## triclinic C28H22CuN8O6 (P-1, triclinic)
r2SCAN+rVV10 results
shortest Cu–O bond length: 1.93 Å

## Ti2MoFe (P4/mmm)
r2SCAN meta-GGA results
shortest Ti–Fe bond length: 2.64 Å
shortest Ti–Mo bond length: 2.71 Å

## monoclinic Th4Pd10In21 (C2/m, monoclinic)
r2SCAN meta-GGA results
shortest Pd–In bond length: 2.67 Å
shortest Th–In bond length: 3.22 Å

## orthorhombic SrAu6InSb2 (Cmcm, orthorhombic)
r2SCAN meta-GGA results
shortest Au–Sb bond length: 2.66 Å
smallest gold–gold separation d_min: 2.73 Å
shortest Au–In bond length: 2.78 Å
shortest Sr–Au bond length: 3.30 Å

## Ba2ZnGa5 (Cmcm)
r2SCAN meta-GGA results
smallest gallium–gallium separation d_min: 2.49 Å
shortest Zn–Ga bond length: 2.54 Å
shortest Ba–Ga bond length: 3.47 Å

## orthorhombic ordered Hf0.5Ti0.5Au3 (Pmm2, orthorhombic)
r2SCAN meta-GGA results
smallest gold–gold separation d_min: 2.79 Å
shortest Ti–Au bond length: 2.83 Å
shortest Hf–Au bond length: 2.86 Å

## tetragonal Ag5ZnF8 (I-4, tetragonal)
r2SCAN meta-GGA results
shortest Zn–F bond length: 1.98 Å
shortest Ag–F bond length: 2.13 Å

## rhombohedral SrPdGe2 (R-3m, rhombohedral)
r2SCAN meta-GGA results
shortest Pd–Ge bond length: 2.57 Å
shortest Sr–Ge bond length: 3.19 Å

## trigonal CsRbCd2Sb2 (P-3m1, trigonal)
r2SCAN+rVV10 results
shortest Cd–Sb bond length: 2.79 Å
shortest Rb–Cd bond length: 3.86 Å
shortest Cs–Sb bond length: 4.04 Å

## tetragonal TiV2Ga (P42/mmc, tetragonal)
r2SCAN meta-GGA results
smallest titanium–titanium separation d_min: 2.40 Å
smallest vanadium–vanadium separation d_min: 2.43 Å
shortest V–Ga bond length: 2.72 Å

## monoclinic CsK2ZrCl8 (P2/m, monoclinic)
r2SCAN+rVV10 results
shortest Zr–Cl bond length: 2.47 Å
smallest chlorine–chlorine separation d_min: 2.70 Å
shortest K–Cl bond length: 3.05 Å
shortest Cs–Cl bond length: 3.60 Å

## orthorhombic Zr6MnFe (Amm2, orthorhombic)
r2SCAN meta-GGA results
shortest Zr–Fe bond length: 2.62 Å
shortest Zr–Mn bond length: 2.77 Å

## hexagonal ScHf2Al6 (P6/mmm, hexagonal)
r2SCAN meta-GGA results
smallest aluminum–aluminum separation d_min: 2.55 Å
shortest Hf–Al bond length: 2.99 Å
shortest Sc–Al bond length: 2.99 Å

## orthorhombic Sc2AgSi3 (Fmmm, orthorhombic)
r2SCAN meta-GGA results
smallest silicon–silicon separation d_min: 2.29 Å
shortest Ag–Si bond length: 2.36 Å
shortest Sc–Si bond length: 2.91 Å
shortest Sc–Ag bond length: 2.99 Å

## triclinic NiPS4 (P-1, triclinic)
r2SCAN+rVV10 results
shortest P–S bond length: 2.03 Å
shortest Ni–S bond length: 2.16 Å

## tetragonal CaGa2SiN4 (I-42m, tetragonal)
r2SCAN meta-GGA results
shortest Si–N bond length: 1.74 Å
shortest Ga–N bond length: 1.99 Å
shortest Ca–N bond length: 2.30 Å

## Am9O16 (P-1)
r2SCAN meta-GGA results
shortest Am–O bond length: 2.18 Å

## Hf2Ta2Rh (I4/mmm)
r2SCAN meta-GGA results
smallest tantalum–tantalum separation d_min: 2.79 Å
shortest Hf–Rh bond length: 2.84 Å

## orthorhombic Zr6MoRh5 (Cmmm, orthorhombic)
r2SCAN meta-GGA results
shortest Zr–Mo bond length: 2.84 Å
shortest Zr–Rh bond length: 2.84 Å

## monoclinic C9H10AgNO3 (P21, monoclinic)
r2SCAN+rVV10 results
shortest O–H bond length: 0.98 Å
shortest N–H bond length: 1.02 Å
shortest C–H bond length: 1.09 Å
shortest C–O bond length: 1.25 Å
smallest carbon–carbon separation d_min: 1.39 Å
shortest Ag–O bond length: 2.15 Å

## orthorhombic CaLa3Te4 (Cmmm, orthorhombic)
r2SCAN+rVV10 results
shortest Ca–Te bond length: 3.16 Å
shortest La–Te bond length: 3.22 Å

## cubic TiRhPdGa (F-43m, cubic)
r2SCAN meta-GGA results
shortest Rh–Ga bond length: 2.66 Å
shortest Ti–Pd bond length: 2.66 Å
shortest Ti–Rh bond length: 2.66 Å

## tetragonal CaCu9Cd2 (P4/mbm, tetragonal)
r2SCAN meta-GGA results
smallest copper–copper separation d_min: 2.44 Å
shortest Cu–Cd bond length: 2.66 Å
shortest Ca–Cu bond length: 3.08 Å

## C12H8Cl2MnN4 (P21/c)
r2SCAN+rVV10 results
shortest C–H bond length: 1.08 Å
shortest C–N bond length: 1.16 Å
smallest carbon–carbon separation d_min: 1.38 Å
shortest Mn–N bond length: 2.30 Å
shortest Mn–Cl bond length: 2.51 Å